Simulation summary

Calculations on Ba3PtO4 (I4/mmm) (+1% (001) biaxial strain, out-of-plane dimension fixed) with HSE06 yield a calculated band gap of 3.0 eV.
With r2SCAN, we obtain for Mg3Pd6Ag2Au (C2/m) ((001) biaxial strain, ε = -0.8%) a lowest optical phonon at the zone centre (negative if imaginary) of 50.18 cm⁻¹.